DFT results

We ran HSE06 hybrid DFT on Sc2SnSe3S (Cm) and found that its direction-averaged hole mass mh (harmonic mean) is 0.426 m_e and its E_mix (ref. Sc2SnSe4 and Sc2SnS4, both C2/m) is -4.422 meV atom⁻¹.
When As2In4NSb (R3m) is calculated with PET-OMAD-S (machine-learned potential), the enthalpy of formation is 0.08 eV per atom.
When ordered NbS0.75Se1.25 (P3m1) is calculated with GFN1-xTB (tight binding), the cell volume per atom is 16.9 Å3/atom.
We ran PET-OMAD-S (machine-learned potential) on NPtV3 (Pm-3m) (remark: without LO-TO splitting) and found that its highest phonon wavenumber at q = 0 (without LO–TO splitting) is 715 cm-1.
When C3NbSiW (P3m1) (biaxially strained by +1.6% in the (10-10) plane) is calculated with r2SCAN meta-GGA, the cell volume per atom is 12.7 Å3/atom.
When In2N4ScY (P4/mmm) is calculated with PET-OMAD-S (machine-learned potential) (remark: without LO-TO splitting), the highest phonon wavenumber at q = 0 (without LO–TO splitting) is 491 cm-1.
When ordered Sc0.25Ga0.25Al0.5N (Cmmm) is calculated with PET-OMat-S (machine-learned potential) (remark: without LO-TO splitting), the highest phonon wavenumber at q = 0 (without LO–TO splitting) is 725 cm-1.
When Co2CuNb (P4/mmm) (at the lattice parameters of NbRh2Cu) is calculated with r2SCAN meta-GGA, the N(E) within ~0.2 eV of EF is 1.154 states/eV per atom, the average Fermi velocity is 2.322 10⁵ m/s, the electron spin polarization in an energy window around EF is 43.48 % and the largest atomic spin magnetic moment is 1.427 μ_B.